Calculated properties

TaPt in Pmma, (001) slab, 5.0 Å film by HSE06 (remark: doubtful: it includes the strain energy of another functional's geometry) -> surface energy 2.46 J m-2
Sr2Pd2In3 in C2/m, (001) slab, 7.0 Å film by HSE06 (remark: doubtful: it includes the strain energy of another functional's geometry) -> surface energy 0.92 J m-2
Cr3Mn4 in I4/mmm, (001) surface, 9.7 Å film by r²SCAN -> surface energy 3.59 J m-2
Na2TlPS4 in I-42m, (100) slab, 14.1 Å film by LDA (remark: doubtful: it includes the strain energy of another functional's geometry) -> surface energy 0.32 J m-2
PbSnS2 in C2/m, (010) surface, 8.2 Å film by r2SCAN+SOC (remark: doubtful: it includes the strain energy of another functional's geometry) -> surface energy 0.14 J m-2
LuMn2Ge2 in I4/mmm, (100) slab, 5.8 Å film by PBEsol -> surface energy 2.04 J m-2
CaNi4Sn6 in I-42m, (100) slab, 10.1 Å film by HSE06 (remark: doubtful: it includes the strain energy of another functional's geometry) -> surface energy 0.91 J m-2
RbHgF2Br in P21/m, (110) slab, 15.6 Å film by PBEsol -> surface energy 0.11 J m-2
CaPtGe in P-62m, (10-10) slab, 18.2 Å film by HSE06 (remark: doubtful: it includes the strain energy of another functional's geometry) -> surface energy 0.98 J m-2
Sc4HfRu in P4/mmm, (110) slab, 4.5 Å film by r²SCAN -> surface energy 1.38 J m-2
Rb2AgNbSe4 in Fddd, (100) slab, 7.5 Å film by PET-OMat-S (machine-learned potential) -> surface energy 0.70 J m-2
Hg2Zn3SeTe4 in R3m, (11-20) slab, 4.4 Å film by PBEsol -> surface energy 0.21 J m-2
Hf6C5O in C2/m, (010) surface, 4.9 Å film by r²SCAN -> surface energy 4.40 J m-2
Cd4HgS3Se2 in R3m, (010) slab, 6.3 Å film by PET-MAD-S 1.6 (machine-learned potential) -> surface energy 0.41 J m-2
NbRuCu in I4mm, (110) slab, 4.6 Å film by HISS (remark: doubtful: it includes the strain energy of another functional's geometry) -> surface energy 2.43 J m-2
Sr4PbSe5 in I4/m, (100) surface, 9.8 Å film by BEEF-vdW (remark: doubtful: it includes the strain energy of another functional's geometry) -> surface energy 0.51 J m-2
SrCaAuAl in Amm2, (110) slab, 9.4 Å film by HSE06 (remark: doubtful: it includes the strain energy of another functional's geometry) -> surface energy 0.62 J m-2
SrAl2Te4 in I422, (100) surface, 8.2 Å film by HSE06 -> surface energy 0.14 J m-2
Pd3Se2 in R32, (0001) slab, 5.2 Å film by PET-OMat-S (machine-learned potential) -> surface energy 0.85 J m-2
Pt4Ni in I4/m, (110) slab, 4.3 Å film by MEAM (force field) -> surface energy 2.41 J m-2
Ag4Cu in Cmcm, (100) slab, 7.9 Å film by LDA (remark: doubtful: it includes the strain energy of another functional's geometry) -> surface energy 1.46 J m-2
NpCu2Ge2 in I4/mmm, (100) surface, 4.0 Å film by PBEsol+SOC -> surface energy 1.58 J m-2
TiCu2 in Cmcm, (010) slab, 6.8 Å film by HSE06 (remark: doubtful: it includes the strain energy of another functional's geometry) -> surface energy 1.84 J m-2
Cd4HgS3Te2 in Cm, (010) slab, 6.5 Å film by HSE06 -> surface energy 0.29 J m-2
CaFe2SiP in I4mm, (100) slab, 7.7 Å film by PBEsol -> surface energy 2.10 J m-2
stannite CuZn2InS4 in I-42m, (100) surface, 8.1 Å film by MACE-MPA-0 (machine-learned potential) -> surface energy 0.90 J m-2
RhAu4 in I4/m, (100) slab, 9.5 Å film by PET-OMat-S (machine-learned potential) -> surface energy 1.28 J m-2
Ti8Al in I4/mmm, (001) slab, 7.9 Å film by r²SCAN -> surface energy 1.88 J m-2
ordered Hg0.25Zn0.75Te in Cm, (010) slab, 6.5 Å film by MACE-MPA-0 (machine-learned potential) -> surface energy 0.17 J m-2
HfTi2O in Cmmm, (100) slab, 11.4 Å film by r2SCAN+D3(BJ) -> surface energy 2.40 J m-2
MgAgP in F-43m, (110) slab, 10.7 Å film by HSE06 -> surface energy 0.72 J m-2
Ga6P5As in P31m, (10-10) surface, 17.4 Å film by r²SCAN -> surface energy 0.80 J m-2